Computed values

Calculations on Al(N(CH3)2)3 adsorbed on Al-terminated θ-CuAl2(001) precovered with 3.3 (Cp) per nm² (1.83 nm² cell) with r2SCAN+rVV10//rev-vdW-DF2 (remark: the same calculation in rev-vdW-DF2 missed its lab check on clean surfaces) yield a surface binding energy of the adsorbate, E$_{b}$ (negative if bound) of -0.99 eV.
With LAK on r2SCAN geometries, we obtain for an O atom (bonded to 3 Ga; 2.48 Å from the defect) at an O vacancy (charge +2; the missing O was bonded to 3 Ga; nearest metals Ga at 1.9 Å, Ga at 2.4 Å, Ga at 2.7 Å, Ga at 3.0 Å and Ga at 3.2 Å) in glassy Ga$_{2}$O$_{3}$ (remark: such values missed their lab check; a learned potential made the glass) an oxygen-17 quadrupolar coupling C_Q of 6.62 MHz.
With RPBE on r2SCAN geometries, we obtain for Pt_Zr in a-Zr$_{41}$Si$_{11}$N$_{48}$ (mean over sites) (remark: not checked against measurements; a learned potential made the glass; some hops don't start from their lowest state; sites were chosen for an easy hop of the host's atom) a ΔE‡ for the hop into a neighboring Zr vacancy of 0.57 eV.
With r2SCAN, we obtain for the v$_{Ga}$-B$_{Ga}$ associate in wurtzite GaN (P6$_{3}$mc, #186) (charge 0, C1 symmetry, local vibrational mode: the 5th highest of 6, in a phonon gap) (remark: its lab check passed, but had no case like this; the ground state's spin is unsure) a ¹¹B→¹⁰B isotope shift of the harmonic frequency for the defect's B atom of 4.6 cm-1.
Calculations on MoCp(CO)2(NO) adsorbed on Mo(321) precovered with 10.8 O per nm² (1.67 nm² cell) with r2SCAN+rVV10//rev-vdW-DF2 (remark: the same calculation in rev-vdW-DF2 missed its lab check on clean surfaces) yield a surface binding energy of the adsorbate, E$_{b}$ (negative if bound) of -3.64 eV.
Calculations on NbAl$_{3}$ (I4/mmm, #139) (D022 structure, in biaxial tension in (100), equal strains in the plane, free along its normal) with PBEsol (remark: past the first instability in r2SCAN) yield an in-plane Cauchy stress (σ$_{1}$ + σ$_{2}$)/2 under 10% biaxial strain of 16.2 GPa, an in-plane Cauchy stress (σ$_{1}$ + σ$_{2}$)/2 under 11% biaxial strain of 16.3 GPa, an in-plane Cauchy stress (σ$_{1}$ + σ$_{2}$)/2 under 11.5% biaxial strain of 16.0 GPa and an in-plane Cauchy stress (σ$_{1}$ + σ$_{2}$)/2 under 12% biaxial strain of 15.3 GPa.
With DD-PBE0 on HSE06 geometries, we obtain for Pt on Ti's site in rutile TiO2 (P42/mnm) (charge +2, spin 1, about C1 symmetry, nucleus: O with 3 Ti at 1.91 to 2.00 Å, 2.76 Å from the atom with the most spin) an isotropic hyperfine parameter a for ¹⁷O of -2.12 MHz, a uniaxial hyperfine constant b of the oxygen-17 nucleus (A∥ = a + 2b) of -1.54 MHz, a ¹⁷O NQCC of 1.58 MHz and a spin density integrated over the atom's Voronoi cell of 0.024 electrons.
Calculations on CH$_{3}$ on Ru(10-15) with 1.2 dmpd nm⁻² preadsorbed (1.69 nm² cell, dmpd: 2,4-dimethylpentadienyl) with rev-vdW-DF2 (remark: this method missed its lab check on clean surfaces) yield a surface binding energy of the adsorbate, E$_{b}$ (negative if bound) of -2.48 eV.
Calculations on an F atom (bonded to C, and to Zr of the surface) of intact adsorbed CHF3 on bare monoclinic ZrO2(-111) (coverage 0.75 per nm²) with PBEsol ΔSCF on r2SCAN+rVV10 geometries (remark: its lab check passed, but had no case like this) yield a BE(F 1s) relative to E$_{vac}$ of the surface prior to adsorption (single-line experimental calibration) of 693.64 eV.
Calculations on polar orthorhombic (Pca21) HfO$_{2}$ with S on 1.56% of the anion sites (stress-free, Hf32O63S cell) with LDA (remark: not checked against measurements) yield a bulk modulus (Voigt–Reuss–Hill average) of 233 GPa and a shear modulus G (VRH) of 116 GPa.
With r2SCAN, we obtain for the point defect Be$_{Cu}$ in Cu (Fm-3m, #225) (remark: not checked against measurements) a Be defect formation energy (reference: elemental bulk Be) of 0.04 eV.
Calculations on vanadium (V, which isn't a vacancy) on Mg's site in MgZnSe2 (P-4m2) (an ordered alloy) with HSE06 yield a d$_{min}$(V–Se), q = +1 of 2.43 Å, a Δr(V) from the lattice site, q = +1 of 0.01 Å, a d$_{min}$(V–Se), q = 0 of 2.53 Å and a Δr(V) from the lattice site, q = 0 of 0.13 Å.
With HSE06 on r2SCAN geometries, we obtain for an O atom (bonded to 1 In and 3 Zn; 2.90 Å from the defect) at an O vacancy with one H 4.2 Å away (charge -1; as H on metal; the missing O was bonded to 2 In and 2 Zn; the metals nearest to the vacant site are In at 1.6 Å, Zn at 2.0 Å, Zn at 2.5 Å, In at 3.1 Å and Zn at 3.3 Å) in amorphous In-Zn-O with In:Zn = 1:2 (remark: such values missed their lab check; a learned potential made the glass; it may ionize in a larger cell; metals trap two of the electrons, and in HSE06 such forms are almost never as stable as charge +1) an oxygen-17 quadrupolar coupling C_Q of 3.92 MHz.
Calculations on Hf-doped rutile GeO$_{2}$ (P42/mnm) with 6.25% of the Ge sites substituted (2.2×10²¹ cm⁻³) (periodic array of neutral dopants, at the undoped r2SCAN lattice, no spin-orbit coupling) with HSE06 on r2SCAN geometries (remark: not checked against measurements) yield a doping-induced valence band edge shift (aligned at the host cores) of -0.010 eV, a valence-band-edge spectral weight after doping of 99 %, a Hf contribution to the valence band maximum of 0.1 %, a ΔE$_{C}$ on doping (host-core aligned) of 0.303 eV, a remaining spectral weight at the bottom of the conduction band of 91 % and a Hf contribution to the conduction band minimum of 0.8 %.
Calculations on vanadium at the Si position neighboring Si on the C site in 4H-SiC (4H polytype, charge +2, spin 1/2, on the hexagonal site of C and the hexagonal site of Si, about Cs symmetry, nucleus: Si with 4 C at 1.88 to 1.90 Å, 3.59 Å from the atom with the most spin, mean of 2 alike) with r2SCAN on HSE06 geometries yield a spin density integrated over the atom's Voronoi cell of 0.006 electrons.
With HSE06 ΔSCF on r2SCAN geometries, we obtain for a Ga atom (neighbours O at 1.81, 1.83 and 1.91 Å; H at 1.52 Å; nearest metal In at 3.01 Å; 1.52 Å from the defect) at an O vacancy with one H 3.5 Å away (charge -1; as H on metal; the missing O was bonded to 1 In, 1 Ga and 1 Zn; the metals nearest to the vacant site are Zn at 1.7 Å, In at 1.9 Å, In at 2.4 Å, Zn at 3.3 Å and In at 3.4 Å) in amorphous In-Ga-Zn-O (In:Ga:Zn = 2:1:2) (remark: not checked against measurements; a learned potential made the glass; it may ionize in a larger cell; metals trap two of the electrons, and in HSE06 such forms are almost never as stable as charge +1; without the cell's charged background, about 0.2 eV higher per unit of positive charge) a core-electron binding energy shift ΔCEBE of Ga 2p from the Ga mean in the defect-free film of 0.09 eV.
With r2SCAN on HSE06 geometries, we obtain for the H$_{i}$-W$_{Hf}$ associate in HfZrO$_{4}$ (Pc, #7) (polar orthorhombic phase, Hf and Zr in alternate (001) planes, charge -1, spin 1, about C1 symmetry, nucleus: Zr with 7 O at 2.04 to 2.26 Å, 3.41 Å from the atom with the most spin) (remark: not checked against measurements) an e²qQ/h (⁹¹Zr) of 22.3 MHz.
Calculations on the recoil ejection of O from the surface of initially bare cubic TaN(100), then modified (N replaced by O: 2.6 per nm²) (kick along the outward normal to the O atom, which has 1 O-Ta bond to the surface and is outermost, 0.77 nm² cell at 0 K) with RPBE on r2SCAN geometries (remark: not checked against measurements) yield a rigid dissociation energy for loss of neutral O (no atoms relaxed) of 8.45 eV.
Calculations on an O atom (bonded to 1 W at 1.78 Å and 1 Zn at 2.15 Å with an angle of 102°; bonded to the added W; 6.3 Å into the amorphous In3GaZn2O8 from the other interface) at W on In's site with added H (charge +3; spin moment 1 μB; 7.0 Å into the amorphous In3GaZn2O8 from the interface) in a stack of bilayer of a-Al$_{2}$O$_{3}$ on top of a-In$_{3}$GaZn$_{2}$O$_{8}$ with HSE06 ΔSCF (remark: atoms' shifts narrowly missed their lab check; one small model of the interface; the mean of any spin-split line; includes a wider rearrangement of the stack) yield an E$_{B}$(O 1s, with defect) − E$_{B}$(O 1s, same atom without defect) of 1.80 eV.
With r2SCAN ΔSCF on HSE06 geometries, we obtain for an O atom (bonded to 1 H at 0.97 Å, 2 Zn at 1.99 to 2.05 Å and 1 In at 2.22 Å; bonded to the added H; 6.7 Å into the amorphous InGaZn4O7 from the other interface) at interstitial H (charge +1; 6.9 Å into the amorphous InGaZn4O7 from the interface) in a stack of bilayer of a-Al$_{2}$O$_{3}$ on top of a-InGaZn$_{4}$O$_{7}$ (remark: atoms' shifts narrowly missed their lab check; one small model of the interface; atoms move off their sites) an O 1s XPS peak shift toward higher binding energy from the average position inside the amorphous InGaZn$_{4}$O$_{7}$ before the defect is introduced of 1.66 eV.
With r2SCAN, we obtain for an In atom (bonded to 6 O at 2.09 to 2.46 Å) in amorphous In2O3 (defect-free, quenched sample 7) (remark: such values missed their lab check, which had only other elements; a learned potential made the glass) a ¹¹⁵In C_Q of -100 MHz and an asymmetry parameter η of the electric field gradient tensor of 0.08.
With PBEsol on r2SCAN+rVV10 geometries, we obtain for the Pt(111)/w-Al$_{0.67}$Sc$_{0.33}$N(0001)/Pt(111) capacitor in short circuit (8 cation planes thick, ordered alloy with zigzag chains of the rarer cation, fcc Pt strained to fit the film, abrupt single-domain model, with Mo in place of the metal of the electrode's first plane at its top interface, polarized away from the top interface) (remark: the same calculation in HSE06 missed its lab check; an electrode reconstructed) an electron Schottky barrier height with polarization pointing away from the interface of 0.58 eV, an electron SBH at the interface on the head side of the polarization vector of 1.95 eV, a hole barrier Φ$_{h}$ at the interface with negative bound polarization charge of 2.35 eV and a depth of the valence-band maximum below the electrode Fermi level (P toward the interface) of 0.98 eV.
Calculations on Sn on Al's site in rhombohedral LaAlO3 (R-3c) (net spin 1 μB at charge 0 and 0 μB at charge -1) with HISS (remark: one charge is never the lowest (negative U); such values missed their lab check) yield a vertical optical transition energy for electron ionization at q = -1 of 2.32 eV and a classical (Franck-Condon) emission energy for radiative hole capture at charge -1 of 3.84 eV.
With HISS, we obtain for the point defect W$_{i}$ in monoclinic HfO$_{2}$ (P2$_{1}$/c, #14) (net spin 0 μB at charge +6 and 1 μB at charge +5) (remark: an unsure charge correction; the host also self-traps holes; such values missed their lab check) a classical (Franck-Condon) emission energy for radiative hole capture at charge +5 of 0.28 eV and a vertical photoionization energy for hole emission from charge state +6 of 2.33 eV.